Q: What does HSE06 give for Sn on Hf's site next to a vacancy of O in monoclinic HfO2 [P21/c] (on the O site with 3 Hf neighbours at a mean 2.08 Å, net spin 1 μB at charge -1 and 0 μB at charge -2) (remark: such values missed their lab check)?
A: The energy released on relaxing charge state -1 from the equilibrium geometry of charge state -2 to its own is 0.77 eV, the Huang–Rhys factor on the q = -1 potential energy surface, starting from the q = -2 structure is 19, the energy of the effective phonon mode at charge -1, 1D configuration coordinate for the -1/-2 transition is 30 meV, the energy released on relaxing charge state -2 from the equilibrium geometry of charge state -1 to its own is 0.71 eV, the Huang–Rhys factor on the q = -2 potential energy surface, starting from the q = -1 structure is 18 and the energy of the effective phonon mode at charge -2, 1D configuration coordinate for the -1/-2 transition is 28 meV.

Task: estimate the r2SCAN result for the (V_N–V_Si) defect complex in β-trisilicon tetranitride (on the N site with 3 Si neighbours at a mean 1.74 Å, net spin 1 μB at charge 0 and 0 μB at charge -1, in a metastable form at charge 0) (remark: from an extrapolated curve; such values missed their lab check).
Answer: energy released on relaxing charge state 0 from the equilibrium geometry of charge state -1 to its own 0.61 eV and Huang–Rhys factor on the q = 0 potential energy surface, starting from the q = -1 structure 7.5